tetragonal ordered InP0.8Sb0.2 [I-4] was studied in HISS, where its theoretical band gap Eg equals 1.56 eV.